First-principles data

Calculations on the (10-10) NbReSi surface (P-62m) (slab thickness = 17.9 Å) with r2SCAN (remark: doubtful: it includes the strain energy of another functional's geometry) yield an E$_{surf}$ of 2.70 J/m². With PBEsol, we obtain for the (100) CoAg$_{2}$Cu surface (Ama2) (slab thickness = 4.3 Å) an E$_{surf}$ of 1.27 J/m². Calculations on the (11-20) TiSiC$_{2}$ surface (P3m1) (slab thickness = 9.7 Å) with r2SCAN (remark: doubtful: it includes the strain energy of another functional's geometry) yield an E$_{surf}$ of 2.01 J/m². With PBEsol, we obtain for the (11-20) ordered Cd$_{0.6}$Zn$_{0.4}$S$_{0.6}$Se$_{0.4}$ surface (R3m) (slab thickness = 8.1 Å) an E$_{surf}$ of 0.36 J/m². Calculations on the (11-20) CaBe$_{2}$As$_{2}$ surface (P-3m1) (slab thickness = 5.8 Å) with PBEsol yield an E$_{surf}$ of 0.82 J/m². Calculations on the (111) PtCu$_{3}$ surface (Pm-3m) (slab thickness = 4.3 Å) with PBEsol (remark: doubtful: it includes the strain energy of another functional's geometry) yield an E$_{surf}$ of 1.76 J/m². Calculations on the (010) orthorhombic KCNS surface (slab thickness = 6.6 Å) with r2SCAN yield an E$_{surf}$ of 0.19 J/m². Calculations on the (110) MgZrRuGa surface (F-43m) (slab thickness = 6.8 Å) with PBE (remark: doubtful: it includes the strain energy of another functional's geometry) yield an E$_{surf}$ of 1.44 J/m².